Calculated properties

According to LAK on r²SCAN geometries, an O atom (bonded to 1 Ga and 2 Zn; 3.00 Å from the defect) at interstitial H (charge -1; as H on metal; nearest metals Zn at 1.7 Å, Ga at 1.7 Å, Zn at 2.7 Å, Ga at 3.2 Å and Ga at 3.2 Å) in InGaZnO4 (amorphous) (remark: such values missed their lab check; a learned potential made the glass; usually not the lowest form at this charge) has a ¹⁷O C_Q of 5.11 MHz.